Computed values

PBEsol+DMFT predicts that Fe2Co3PtNi2 (Cmmm) has a largest local d moment surviving at long times in the paramagnet of 2.469 μ_B and a maximum equal-time d-shell moment of 2.731 μ_B. PBEsol+DMFT gives CrAg3S4 (I-42m, tetragonal) a largest local d moment surviving at long times in the paramagnet of 1.094 μ_B and a maximum equal-time d-shell moment of 2.181 μ_B. PBEsol+DMFT predicts that LaNi2SbN (Cmcm) has a largest local d moment surviving at long times in the paramagnet of 0.092 μ_B, a maximum equal-time d-shell moment of 1.035 μ_B and a quasiparticle mass renormalization of 1.393. PBEsol+DMFT predicts that the (0001) surface of Sr3MnN3 (P6_3/m, hexagonal) (5.2 Å slab) has a largest local d moment surviving at long times in the paramagnet of 1.267 μ_B, a maximum equal-time d-shell moment of 2.080 μ_B and a quasiparticle mass renormalization of 1.965. PBEsol+DMFT gives Fe3Co2Ni3 (P4mm, tetragonal) a largest local d moment surviving at long times in the paramagnet of 2.115 μ_B and a maximum equal-time d-shell moment of 2.541 μ_B. PBEsol+DMFT gives RuNi4Pd (P4/mmm) a largest local d moment surviving at long times in the paramagnet of 0.372 μ_B, a maximum equal-time d-shell moment of 1.603 μ_B and a quasiparticle mass renormalization of 2.043. PBEsol+DMFT gives S substituting for O (next to 1 P) in H2MnPO5 (C2/c) (1 in 20) (remark: not the ground state) a largest local d moment surviving at long times in the paramagnet of 4.015 μ_B and a maximum equal-time d-shell moment of 4.098 μ_B. PBEsol+DMFT predicts that MgV2O4 (I4_1/amd, tetragonal) has a largest local d moment surviving at long times in the paramagnet of 1.917 μ_B and a maximum equal-time d-shell moment of 2.138 μ_B.